monoclinic K2MnSb2Se6 (C2/m) | r2SCAN+rVV10 | minimum Mn–Se interatomic distance: 2.51 angstrom | minimum Sb–Se interatomic distance: 2.79 angstrom | minimum K–Se interatomic distance: 3.27 angstrom
orthorhombic barium beryllium plutonium sulfide (Ba2BePuS5) (Cmc2_1) | r2SCAN+rVV10 | minimum Be–S interatomic distance: 2.02 angstrom | minimum Pu–S interatomic distance: 2.60 angstrom | minimum Ba–S interatomic distance: 3.05 angstrom
tetragonal barium manganese uranium telluride (Ba2MnUTe6) (I4/m) | r2SCAN+rVV10 | minimum Mn–Te interatomic distance: 2.69 angstrom | minimum U–Te interatomic distance: 2.94 angstrom | minimum Ba–Te interatomic distance: 3.53 angstrom
orthorhombic Zr-Cu-In compound ZrCu6In6 (Immm) | DFT-r2SCAN | smallest copper–copper separation d_min: 2.64 angstrom | minimum Cu–In interatomic distance: 2.68 angstrom | minimum Zr–In interatomic distance: 3.02 angstrom
cubic Mn-Ni-Pt-In compound MnNiPtIn (F-43m) | DFT-r2SCAN | minimum Mn–Ni interatomic distance: 2.70 angstrom | minimum Mn–Pt interatomic distance: 2.70 angstrom | minimum Ni–In interatomic distance: 2.70 angstrom
monoclinic rubidium sodium iron oxide (Rb2NaFeO4) (C2) | r2SCAN+U | minimum Fe–O interatomic distance: 1.70 angstrom | minimum Na–O interatomic distance: 2.25 angstrom | minimum Rb–O interatomic distance: 2.78 angstrom
rhombohedral La4C2Se (R-3m) | r2SCAN+rVV10 | minimum La–C interatomic distance: 2.60 angstrom | minimum La–Se interatomic distance: 3.04 angstrom
rhombohedral calcium bismuth hafnium oxide (Ca2BiHfO6) (R3) | DFT-r2SCAN | minimum Hf–O interatomic distance: 2.04 angstrom | minimum Bi–O interatomic distance: 2.20 angstrom | minimum Ca–O interatomic distance: 2.31 angstrom
Mn3Cr3Sb2O16 (Cm) | r2SCAN+U | minimum Cr–O interatomic distance: 1.87 angstrom | minimum Mn–O interatomic distance: 1.87 angstrom | minimum Sb–O interatomic distance: 1.93 angstrom
Ba3CrTi2O9 (C2/m) | r2SCAN+U | minimum Cr–O interatomic distance: 1.93 angstrom | minimum Ti–O interatomic distance: 1.94 angstrom | minimum Ba–O interatomic distance: 2.78 angstrom
triclinic C15H11AgCl3N5O3 (P-1) | r2SCAN+rVV10 | minimum C–H interatomic distance: 1.08 angstrom | minimum O–N interatomic distance: 1.25 angstrom | minimum C–N interatomic distance: 1.32 angstrom | smallest carbon–carbon separation d_min: 1.38 angstrom | minimum C–Cl interatomic distance: 1.77 angstrom | minimum Ag–N interatomic distance: 2.23 angstrom
trigonal lithium uranium iodide (Li2UI6) (P-31c) | r2SCAN+rVV10 | minimum Li–I interatomic distance: 3.00 angstrom | minimum U–I interatomic distance: 3.01 angstrom
monoclinic cesium gold zinc oxide (Cs2AuZnO) (P2_1/m) | r2SCAN+rVV10 | minimum Zn–O interatomic distance: 1.86 angstrom | minimum Au–Zn interatomic distance: 2.55 angstrom | minimum Cs–O interatomic distance: 2.93 angstrom
YCoSi2 (P21/m) | DFT-r2SCAN | minimum Co–Si interatomic distance: 2.24 angstrom | minimum Y–Si interatomic distance: 2.90 angstrom
tetragonal Ti-Rh-Pt compound Ti5Rh4Pt (P4/mmm) | DFT-r2SCAN | minimum Ti–Rh interatomic distance: 2.63 angstrom | minimum Ti–Pt interatomic distance: 2.79 angstrom
monoclinic Ag2Ni(BO3)2 (C2/m) | r2SCAN+U | minimum B–O interatomic distance: 1.34 angstrom | minimum Ni–O interatomic distance: 2.02 angstrom | minimum Ag–O interatomic distance: 2.36 angstrom
UOs4B4 (I41/acd) | DFT-r2SCAN | smallest boron–boron separation d_min: 1.80 angstrom | minimum Os–B interatomic distance: 2.14 angstrom | minimum U–Os interatomic distance: 2.93 angstrom
monoclinic cesium lithium arsenide (CsLiAs) (C2/m) | r2SCAN+rVV10 | minimum Li–As interatomic distance: 2.56 angstrom | minimum Cs–Li interatomic distance: 3.22 angstrom
tetragonal barium copper gallium germanide (Ba2CuGa4Ge3) (P-4m2) | DFT-r2SCAN | minimum Cu–Ga interatomic distance: 2.61 angstrom | minimum Ga–Ge interatomic distance: 2.61 angstrom | minimum Ba–Cu interatomic distance: 3.43 angstrom
MgHf2Ga9 (P4/mmm) | DFT-r2SCAN | minimum Hf–Ga interatomic distance: 2.85 angstrom | smallest gallium–gallium separation d_min: 2.87 angstrom | minimum Mg–Ga interatomic distance: 2.87 angstrom
monoclinic zirconium cobalt nickel arsenide (Zr4CoNiAs2) (Pm) | DFT-r2SCAN | minimum Ni–As interatomic distance: 2.42 angstrom | minimum Co–As interatomic distance: 2.46 angstrom | minimum Zr–Co interatomic distance: 2.64 angstrom | minimum Zr–Ni interatomic distance: 2.69 angstrom
Pr3Rh4Sn13 (Pm-3n) | DFT-r2SCAN | minimum Rh–Sn interatomic distance: 2.68 angstrom | smallest tin–tin separation d_min: 3.00 angstrom | minimum Pr–Sn interatomic distance: 3.43 angstrom
monoclinic C10H8CdN2O2S2 (P2_1/c) | r2SCAN+rVV10 | minimum H–C interatomic distance: 1.08 angstrom | minimum N–O interatomic distance: 1.33 angstrom | minimum N–C interatomic distance: 1.36 angstrom | minimum C–S interatomic distance: 1.71 angstrom | minimum Cd–O interatomic distance: 2.40 angstrom
tetragonal Ba-Au-Sn compound BaAu3Sn (I4mm) | DFT-r2SCAN | minimum Au–Sn interatomic distance: 2.69 angstrom | minimum Ba–Au interatomic distance: 3.53 angstrom